r²SCAN+rVV10 gives the reaction O-H* + SiMe4 → O-SiMe3* + CH4 (first ligand exchange) on amorphous SiO2 with 4.1 OH per nm² (1.45 nm² cell) (remark: one patch of a glass that a learned potential made; the reference surface relaxed to a lower form) an energy of the slab's highest occupied state with respect to vacuum prior to reaction of -7.91 eV, an E_LUMO − E_vac of the slab before reaction of -1.75 eV, a top of the slab's occupied states referenced to vacuum after the step once any gaseous product has left of -7.58 eV and a vacuum-referenced LUMO level of the slab after the step and desorption of any gaseous product of -1.56 eV.